Simulation summary

[DFT-PBEsol] PbB₂SnO₆ (R3̄): θD from elastic constants = 407.2 K
[DFT-PBEsol] Cd₅PbSSe₅ (R3): θD from elastic constants = 140.3 K
[DFT-PBEsol] SrSb₃ (C2/m): θD from elastic constants = 166.6 K
[DFT-PBEsol] HfZrMoRh (P4mm): θD from elastic constants = 295.1 K
[DFT-PBEsol] NbW₂RuC₄ (Cmm2): θD from elastic constants = 682.1 K
[DFT-PBEsol] Ti₅Pt (Cmmm): θD from elastic constants = 304.7 K
[DFT-PBEsol] Cd2Zn3Se3TeS (Cm): θD from elastic constants = 230.4 K
[DFT-PBEsol] YSi₂TaO₈ (I4̄m2): θD from elastic constants = 620.6 K
[DFT-PBEsol] Ti₃NbAl₄ (C2/m): θD from elastic constants = 531.4 K
[DFT-PBEsol] ZrMoRu (I4mm): θD from elastic constants = 334.6 K
[DFT-PBEsol] SrAg₂GeS₄ (I222): θD from elastic constants = 231.7 K
[DFT-PBEsol] YSc2InN4 (P4mm): θD from elastic constants = 643.0 K
[DFT-PBEsol] YPt₂Pd (P4/mmm): θD from elastic constants = 300.7 K
[DFT-PBEsol] Cd4Zn3Te7 (R3m): θD from elastic constants = 181.4 K
[vdW-DF3-opt1] CsNaS (P-6m2): θD from elastic constants = 191.6 K
[hybrid DFT (HSE06)] MgAgZn (P6̄m2): θD from elastic constants = 292.4 K
[SevenNet-0 (machine-learned potential)] MnFe2S4 (C2/m): θD from elastic constants = 585.6 K
[DFT-PBEsol] SrBa₃S₄ (P4/mmm): θD from elastic constants = 268.5 K
[DFT-PBEsol] AgBa₂TlI₆ (R3): θD from elastic constants = 79.40 K
[DFT-PBEsol] Na6OSe2 (P-3m1): θD from elastic constants = 317.3 K
[DFT-PBEsol] CsAgSe (P4/nmm): θD from elastic constants = 147.0 K
[DFT-PBEsol] Ti₂ZnIn (P4/mmm): θD from elastic constants = 362.6 K
[hybrid DFT (HSE06)] GaAl₃N₂P₂ (Cmm2): θD from elastic constants = 632.1 K
[DFT (LDA)] SnGeS₄ (I4̄) (remark: doubtful: it relaxed to a cell whose proportions differ from the given one's by over 8%): θD from elastic constants = 226.9 K